Simulation summary

TiWO4 in I-4m2, (100) surface, 7.8 Å film
functional: AM05
remark: doubtful: it includes the strain energy of another functional's geometry
surface energy: 0.9 J/m²

MgSiO3 in C2/m, (100) surface, 10.3 Å film
functional: SevenNet-l3i5 (machine-learned potential)
surface energy: 0.9 J/m²

(101)-oriented C11b tungsten disilicide surface, 9.0 Å slab
functional: GGA-PBEsol
remark: doubtful: it includes the strain energy of another functional's geometry
surface energy: 2.5 J/m²

GaAl4As5 in Cm, (010) surface, 8.0 Å film
functional: GGA-PBEsol
surface energy: 0.8 J/m²